Calculated properties

Formula; Case; Theory; Remark; Result
surface reaction O₂(a) → 2 O(a) on rhodium (111) precovered with 1.9 MeCp per square nanometre; 1.57 nm² cell; r2SCAN+rVV10//rev-vdW-DF2; "not checked against measurements; the slab's lower magnetic state isn't used"; reaction energy at infinite separation of the adsorbed species -2.64 eV
Nb(110) surface, no adsorbates or surface termination groups; reaction WF6 → WF5* + F* (dissociative adsorption), 1.23 nm² cell; RPBE//r2SCAN+rVV10; "not checked against measurements; other bonds change too"; ΔE_rxn from the separated reactants to the product -3.05 eV
H elimination from adsorbed cyclo[C(CH₂CH₃)CH₂CH₂CH₂CH] to adsorbed cyclo[C(CH₂CH₃)CH₂CH₂CHCH] plus adsorbed H on the Al-terminated NiAl(100) surface; -; rev-vdW-DF2; not checked against measurements; reaction energy at infinite separation of the adsorbed species -0.37 eV
the reaction Hf(MeCp)(NH2)* + H* → Hf(NH2)* + MeCpH* on Hf/N-terminated HfN(100); MeCpH: 1-methylcyclopentadiene; optB88-vdW//rev-vdW-DF2; this method puts whole depositions too far uphill; reaction energy at infinite separation of the adsorbed species 1.90 eV
reaction COH* → OH* + C* on Al/Cu-terminated η2-CuAl(001) (axes b < c < a); -; rev-vdW-DF2; not checked against measurements; reaction energy at infinite separation of the adsorbed species -1.59 eV
a-Nb₂O₅; reaction Nb-O + CH3OH → Nb-OCH3 + H-O of one molecule with one Nb-O bond, lowest found in a search over such bonds; rev-vdW-DF2 on r2SCAN+rVV10 geometries; "the same calculation in r2SCAN+rVV10 missed its lab check on reaction energies; a learned potential made the glass; the search is unsure in glasses with a metal; the attacked bond doesn't fully break"; energy of the product minus that of the free molecule plus the empty glass -0.73 eV
reaction AlHI₂* → AlI₂* + H* on Al-terminated D023-ZrAl₃(110); -; rev-vdW-DF2; this method puts whole depositions too far uphill; reaction energy at infinite separation of the adsorbed species 0.14 eV
the reaction Hf(MeCp)2* → Hf(MeCp)* + (MeCp)* on Si-terminated HfSi(210) (axes b < c < a); -; r2SCAN+rVV10//rev-vdW-DF2; this method puts whole depositions too far uphill; reaction energy at infinite separation of the adsorbed species -0.01 eV
decomposition step of surface-bound cyclic C(CH₂CH₃)(O)CHCCHCH to cyclic C(CH₂CH₃)(O)CHCCCH plus adsorbed H on Ir(100); -; rev-vdW-DF2; not checked against measurements; reaction energy at infinite separation of the adsorbed species -0.08 eV
bare Co(0001); "reaction OMe* → O* + CH3* (ligand's decomposition on a metal; following MeOH → OMe* + H), 0.84 nm² cell"; RPBE//r2SCAN+rVV10; not checked against measurements; ΔE_rxn -0.11 eV
a-GeSe; reaction Ge-Se + H2O → Ge-OH + H-Se of one molecule with one Ge-Se bond, mean over 2 typical bonds; PBE0-D3(BJ) on r2SCAN+rVV10 geometries; "the same calculation in r2SCAN+rVV10 missed its lab check on reaction energies; a learned potential made the glass; many such bonds gave no path"; energy of the product minus that of the free molecule plus the empty glass 1.07 eV
α-cristobalite SiO2(101) with 4.9 single silanols per nm²; "reaction O-SiH2(NEt2)* + H2O2 → O-SiH2(OOH)* + HNEt2 (co-reactant's ligand exchange; following O-H* + SiH2(NEt2)2 → O-SiH2(NEt2)* + HNEt2; the grafted Si is bonded to one O of the surface), 1.63 nm² cell"; r2SCAN+rVV10; "not checked against measurements; other bonds change too"; "energy of reaction ΔEr (reactants and products both separated) -0.31 eV; reaction energy ΔEr before product desorption, referenced to the separated reactants -1.13 eV; desorption energy of the gaseous byproduct 0.82 eV"
bare rutile SnO2(110); etch step SOCl2(g) → Cl (on 1 Sn) + SOCl (on 1 O and 1 Sn) (SOCl2 breaking its S-Cl bond), 1.29 nm² cell; HSE06-D3(BJ)//r2SCAN+rVV10; "not checked against measurements; sensitive to the slab's thickness"; reaction energy ΔEr (product relative to isolated reactants) -2.91 eV
the reaction CO* → C* + O* on Al/Cu-terminated θ-CuAl2(101); -; optB88-vdW//rev-vdW-DF2; "not checked against measurements; the surface itself rearranges"; reaction energy at infinite separation of the adsorbed species -1.73 eV
bare β-Si3N4(0001); "reaction SiCl3* → SiCl2* + Cl* (further dissociation; following Si2Cl6 → SiCl3* + SiCl3*; the grafted Si is bonded to one N of the surface; SiCl3 = trichlorosilyl), 1.50 nm² cell"; HSE06-D3(BJ)//r2SCAN+rVV10; "not checked against measurements; the starting surface has a lower form"; reaction energy to the product, at the best site found -0.79 eV
beta-ZrF₄ (100); "ligand transfer F* + Al(CH3)3 → CH3* + AlF(CH3)2, which hands CH3 to a top Zr atom (originally bonded to 6 F; already with 1 CH3 in place of as many F), 1.54 nm² cell"; rev-vdW-DF2//r2SCAN+rVV10; "not checked against measurements; the product has a lower form"; reaction energy from the most stable bound state found to the separated products 1.83 eV